r²SCAN+rVV10 predicts that Pd replacing Zn (site 3 of 3) in 6H-ZnS (P63mc) (1/18 substitution) (remark: doubtful: the moment doesn't fit the electron count, so bands are partly filled on this k-mesh) has a cell spin magnetic moment of 1.75 μ_B and a maximum local spin moment of 0.772 μ_B.

PBEsol gives As1 Ir2 Sb1 Te2 (P21) (remark: doubtful: two programs disagree under PBEsol) a formation energy per atom of -0.4 eV/atom.

PBEsol predicts that Ag1 Sc1 Sr2 Te4 (P2/m) has an incompressibility of 46 GPa.

MACE-MPA-0 (machine-learned potential) predicts that GdBiSO2 (Cm) has an incompressibility of 58 GPa.

rVV10 gives a sheet of TiS2 (P63mc) (2 layers) an ionization potential of 6.0 eV.

r²SCAN+D3(BJ) gives Hg replacing In (next to 1 In and 3 Se) in Ga1 In2 Se3 (C2/m) (1/12 substitution) a ΔE_sub of 1.5 eV.

r2SCAN predicts that Li replacing Mg in C3 Mg2 (C2/m) (1/24 substitution) has a ΔE_sub of 0.8 eV.

HSE06 predicts that the (001) face of Ag1 Ga1 O1 S1 (P21/c) (14.6 Å slab) has a calculated lowest direct band-gap energy E_dir of 2.648 eV.

r2SCAN gives Ag replacing Mn (next to 4 Co and 4 Mn) in Al1 Co1 Mn2 (F-43m) (1/16 substitution) (remark: doubtful: the moment doesn't fit the electron count, so bands are partly filled on this k-mesh) a calculated gap between the highest occupied and lowest unoccupied levels of 0.000 eV.

LDA gives S replacing N in In1 N2 Ti4 Zn1 (P-6m2) (1/8 substitution) (remark: doubtful: it includes the strain energy of another functional's geometry) a ΔE_sub of 2.7 eV.

mBEEF predicts that Cd replacing Nb in delta′-NbN (P63/mmc) (1/18 substitution) (remark: doubtful: it includes the strain energy of another functional's geometry) has a ΔE_sub of 4.8 eV.

HSE06 predicts that a neutral Ba-on-La antisite (next to 12 La) in BaLa4 (I4/mmm) (25-atom cell, La-rich) (remark: doubtful: it includes the strain energy of another functional's geometry) has an E_form of 0.3 eV.

PBEsol predicts that neutral antisite P on the As sublattice (site 1 of 3) in ordered AlP0.25As0.75 (R3m) (calculated in a cell of 32 atoms) has a calculated widest DOS gap near the Fermi level E_F of 1.244 eV and a calculated gap between the highest occupied and lowest unoccupied levels of 1.244 eV.

r2SCAN predicts that Al replacing Ge in ordered Hf2Sn0.5Ge0.5 (P4/mcc) (doped with 12.5% aluminum) has an a-axis lattice constant of 6.752 angstrom, a unit-cell parameter c of 5.447 angstrom, an average distance from the dopant site to its 10 nearest neighbors of 2.806 angstrom and a ΔV_atom/V_atom of 0.299 %.

r²SCAN+D3(BJ) gives neutral antisite Ti on the Ru sublattice in Rh1 Ru1 Ti1 Zn1 (P4mm) (32-atom cell, μ_i = μ_i(pure element)) an E_form of 0.4 eV.

PBEsol predicts that Ni substituting for Co (next to 4 Sc and 4 Zr) in Sc2ZrCo3 (P-3m1) (1 in 18) (remark: doubtful) has a density of states within about 0.4 eV of the Fermi energy of 0.644 states/eV per atom, a cell spin magnetic moment of 6.581 μ_B and a maximum local spin moment of 0.674 μ_B.